When CuCo3S8 (R-3, no. 148) is calculated with DFT-r2SCAN, the logarithmic volume derivative of the magnetic moment is 1.87 and the K is 108 GPa. When V4As3 (C2/m, no. 12) is calculated with DFT-r2SCAN, the logarithmic volume derivative of the magnetic moment is 2.10 and the K is 103 GPa. We ran DFT-r2SCAN on Mn7GaN2 (P4/mmm, no. 123) and found that its logarithmic volume derivative of the magnetic moment is 0.72 and its K is 121 GPa. When Zr3Cu2Zn7 (R-3m) is calculated with DFT-r2SCAN, the logarithmic volume derivative of the magnetic moment is 0.36 and the K is 121 GPa. When CaMn2Si2 (I4/mmm, no. 139) is calculated with DFT-r2SCAN, the logarithmic volume derivative of the magnetic moment is 0.74 and the K is 70.3 GPa. We ran DFT-r2SCAN on hcp iron and found that its logarithmic volume derivative of the magnetic moment is 0.59 and its K is 147 GPa. In the lab, it shows a bulk modulus of 160 GPa (hcp (ε), approximate; high-pressure phase, extrapolated to zero pressure, compression equation of state). We ran r2SCAN+U on Ca2MnRhO6 (P21/m) and found that its logarithmic volume derivative of the magnetic moment is 1.26 and its K is 179 GPa. When NiPd (C2/m) is calculated with DFT-r2SCAN, the logarithmic volume derivative of the magnetic moment is 0.29 and the K is 188 GPa. When CuIn2Se2S2 (C2, no. 5) is calculated with r2SCAN+rVV10, the logarithmic volume derivative of the magnetic moment is 5.40 and the K is 38.6 GPa. When Fe4CoIr5 (Pmmm, no. 47) is calculated with DFT-r2SCAN, the logarithmic volume derivative of the magnetic moment is 0.67 and the K is 250 GPa. We ran r2SCAN+rVV10 on CrNb2S6 (C2/m, no. 12) and found that its logarithmic volume derivative of the magnetic moment is 0.36 and its K is 33.2 GPa. When Sc5Zr4Ag (P4/mmm, no. 123) is calculated with DFT-r2SCAN, the logarithmic volume derivative of the magnetic moment is 4.54 and the K is 72.8 GPa.